DFT results

RhF6* on CH3-precovered Rh(111), 6.0 CH3 nm⁻², simulation cell of 1.01 nm² in the surface plane / rev-vdW-DF2 (remark: the search may have missed a lower arrangement of the layer) / shortest F-Rh distance (adsorbate F, surface Rh): 2.08 Å / maximum Rh-F bond length within the adsorbate: 2.00 Å